Computed values

## tetragonal Os2Al3 (I4/mmm), isolated [110] nanowire with a diameter of 0.99 nm, made, 25 atoms per unit cell, composition Al15Os10
RPBE on rescaled r2SCAN geometries results
remark: not checked against measurements; partly reconstructed from the ideal cut
excess energy with respect to bulk at 0 K: 0.789 eV atom⁻¹
surface excess energy based on nominal area at 0 K: 2.25 J/m2

## (10-10)-oriented AlN whose outermost Al atoms each carry one NH2 and whose outermost N atoms each carry one H, Zr atom (in C9H17N2Zr; bonded to 2 N and 5 C, and to 2 N of the surface) of the adsorbed product of the step N-H* + ZrCp(NMe2)3 → N-Zr(C5H5)(NMe2)2* + HNMe2, adsorbed at an areal density of 1.08/nm²
HSE06 ΔSCF on r2SCAN+rVV10 geometries results
remark: its lab check passed, but had no case like this; its calibration, in a metal, may not carry over; the product may have lower forms; less sure for a transition metal in a compound
Zr 3d5/2 core-level binding energy (CLBE, from the surface's pre-adsorption vacuum level, aligned to one measured peak): 184.32 eV

## Nb adatom on a free-standing 1H-MoSe2 monolayer containing a single top-layer Se vacancy
RPBE on r2SCAN+rVV10 geometries results
remark: not checked against measurements; from below, a trap on the path costs more to leave; the highest hop lies on one face, not in the crossing; assumes that the spin changes freely
through-sheet diffusion barrier from above, starting at the landing site: 3.64 eV
out-of-plane diffusion barrier across the sheet from the bottom side, from the landing site: 0.61 eV

## monoclinic HfO2 (P2_1/c), S-for-O substitution paired with a F-for-O substitution, charge 0, spin 1/2, on the O site with 3 Hf at a mean 2.08 Å and the O site with 3 Hf at a mean 2.08 Å, about C1 symmetry, nucleus: Hf with 5 O at 2.12 to 2.20 Å, 1 F at 2.30 Å and 1 S at 2.40 Å, with the most spin
HSE results
remark: hardly checked against measurements for such a metal; this charge is never the stable one; the orbital term is left out, and may be large; the isotropic part lacks core polarization
¹⁷⁷Hf isotropic hyperfine parameter a_iso: -38.1 MHz
axial part (A∥ − A_iso)/2 of the ¹⁷⁷Hf hyperfine tensor: -6.79 MHz

## HfZrO4 (P2_1), Ag-for-Hf substitution, atomically ordered alloy
DD-RSH-CAM results
remark: less sure for a partly filled d or f shell
ε(2-/3-) − E_v: 3.28 eV
E_c − ε(2-/3-): 3.44 eV

## non-crystalline Si4O5N2, reaction Si-O + HCl → Si-Cl + H-O of one molecule with one Si-O bond, lowest among the bonds of this kind examined
r2SCAN on r2SCAN+rVV10 geometries results
remark: the same calculation in r2SCAN+rVV10 missed its lab check on reaction energies; a learned potential made the glass
ΔE_rxn (vs. free molecule + empty glass, negative = favourable): -0.24 eV

## Pt(111)/wz-Al0.67Sc0.33N(0001)/Pt(111) heterostructure under short-circuit conditions, 8 cation planes thick, ordered alloy with zigzag chains of the rarer cation, fcc Pt strained to fit the film, single domain, with In in place of all the outermost cations at its top interface, polarized away from the top interface
RPBE on r2SCAN+rVV10 geometries results
remark: not checked against measurements; an interface reacted
out-of-plane electric field in the film (negative when opposite to the polarization): -2.4 MV/cm

## Ni(CH3CH(CH2)NCHCHNCH(CH3)CH3)(iPr-dad) adsorbed on Al-terminated NiAl(100), iPr-dad: 1,4-diisopropyl-1,4-diazabutadiene
rev-vdW-DF2 results
d(Ni_ads–Al_surf), shortest: 2.26 Å
d(C_ads–Al_surf), shortest: 2.04 Å
d(N_ads–Al_surf), shortest: 1.88 Å
longest intra-adsorbate C-C bond length: 1.53 Å
longest nickel-nitrogen bond length in the adsorbate: 2.17 Å
longest carbon-nitrogen bond length in the adsorbate: 1.51 Å